DFT results

Crystal & Symmetry & Method & Remark & Magnetic moment [μB per atom] \\
\hline
Rh$_{3}$SbTe$_{2}$ & P6$_{3}$/mmc & r²SCAN+rVV10 & - & 0.00 \\
ZnTaNbO6 & Pbcn & DFT-r2SCAN & - & 0.00 \\
LiTlZn14S16 & P3m1 & r²SCANh & - & 0.00 \\
CaNi$_{2}$O$_{4}$ (calcium nickel oxide) & Fddd & DFT-HSE06 & the magnetic order is undecided & 0.29 \\
Ni$_{2}$GaSb (nickel gallium antimonide) & Pmn2$_{1}$ & r²SCAN+rVV10 & - & 0.00 \\
TlBa$_{2}$ReO$_{6}$ (thallium barium rhenium oxide) & R$\bar{3}$ & DFT-r2SCAN & - & 0.00 \\
Fe2Ir3 & R-3m & DFT-r2SCAN & - & 0.00 \\
InHf$_{2}$AsTe$_{2}$ & P$\bar{3}$m1 & r²SCAN+rVV10 & - & 0.00 \\
Rh-Bi compound Rh$_{5}$Bi$_{8}$ & P2/m & r²SCAN+rVV10 & - & 0.00 \\
Li3Sb2(PO4)3 & P21/c & DFT-r2SCAN & - & 0.00 \\
Ag$_{7}$Bi$_{8}$As$_{9}$ (silver bismuth arsenide) & Pm & r²SCAN+rVV10 & - & 0.00 \\
Pt2InS3 & P-3m1 & DFT-HSE06 & - & 0.00 \\
Zr$_{2}$O$_{3}$I$_{2}$ & C2/m & DFT-r2SCAN & - & 0.00 \\
Na$_{3}$Dy$_{4}$BiCu$_{24}$O$_{32}$ & Im$\bar{3}$ & r²SCAN+U & 4f moments left out; the magnetic order is undecided & 0.01 \\
HfGe$_{2}$ (hafnium digermanide) & P6$_{2}$22 & DFT-PBEsol & - & 0.00 \\
Lu-Ga compound LuGa$_{2}$ & Imma & DFT-r2SCAN & - & 0.00 \\
Li$_{6}$BaCa$_{3}$P$_{2}$N$_{8}$ & P$\bar{3}$m1 & DFT-r2SCAN & - & 0.00 \\
Mg$_{11}$GeTe$_{8}$Se$_{4}$ & P1 & HSEsol & - & 0.00 \\
Li$_{2}$ZrN$_{2}$ (lithium zirconium nitride) & P$\bar{3}$m1 & r²SCAN+D4 & - & 0.00 \\
Ba$_{2}$PdGe$_{2}$Si & Pmm2 & r²SCAN+rVV10 & - & 0.00 \\
TiSn$_{2}$O$_{6}$ (titanium tin oxide) & Pbcn & r²SCAN+rVV10 & - & 0.00 \\
Y$_{2}$HfTa$_{2}$Ge$_{4}$ (yttrium hafnium tantalum germanide) & P2$_{1}$ & DFT-r2SCAN & - & 0.00 \\
ZnAlON & P3m1 & DFT-r2SCAN & - & 0.00 \\
CuMg$_{23}$Cd$_{7}$GaO$_{32}$ & P1 & r²SCANh & - & 0.00 \\
Cs$_{16}$PbTh$_{7}$Se$_{24}$ (cesium lead thorium selenide) & Cm & DFT-HSE06 & - & 0.00 \\
TlGa$_{2}$(BO$_{3}$)$_{3}$ & P$\bar{3}$c1 & r²SCAN+rVV10 & - & 0.00 \\
TiVO$_{4}$(OH) & P2$_{1}$/c & r²SCAN+U+rVV10 & - & 0.00 \\
Ti$_{3}$Tl$_{2}$B$_{4}$ (titanium thallium boride) & R$\bar{3}$m & DFT-r2SCAN & - & 0.00 \\
Sr2CdS3 & P2/m & r²SCAN+rVV10 & - & 0.00 \\
LuNpO$_{4}$ (lutetium neptunium oxide) & I4$_{1}$/amd & DFT-HSE06 & the magnetic order is undecided & 0.00 \\
Hg-Ga-Sn compound Hg$_{2}$GaSn & I$\bar{4}$2d & r²SCAN+rVV10 & - & 0.00 \\
beta-Al2TiO5 & Cmcm & DFT-r2SCAN & - & 0.00 \\